DFT results

According to r2SCAN+rVV10, tetragonal Ni5GaSe2 (I4/mmm) has a magnetic moment per atom of 0.0 μB per atom. According to r2SCAN, a neutral Cu vacancy in Cu5Sn2S7 (C2) (site 4c at 0.15 0.99 0.43, Cu-rich) has a ΔEf without atomic relaxation of 1.10 eV and a ΔM_tot of 0.0 μ_B.